β-Ga2O3 (C2/m), In-Si pair (In_{Ga}–Si_{Ga}), charge +1, on the Ga site with 6 O at 1.94 to 2.07 Å and the Ga site with 4 O at 1.84 to 1.87 Å, atom: In with 6 O at 2.08 to 2.19 Å, part of the defect | DFT-r2SCAN | ground-state q_Bader(In): 1.98 e
bixbyite In2O3 (Ia-3), Al-Mo pair (Al_{In}–Mo_{In}), charge state +3, on the In site with 6 O neighbors at 2.18 Å and the In site with 6 O neighbors at 2.13–2.23 Å | DFT-r2SCAN | Bader charge on a single In atom at 2.8 Å from the defect centre: 1.93 e | Bader charge on a single O atom at 2.9 Å from the defect centre: -1.38 e | Bader charge on a single O atom at 3.0 Å from the defect centre: -1.26 e | Bader charge on a single O atom at 3.6 Å from the defect centre: -1.13 e | Bader charge on a single O atom at 3.7 Å from the defect centre: -1.40 e | Bader charge on a single In atom at 3.8 Å from the defect centre: 1.93 e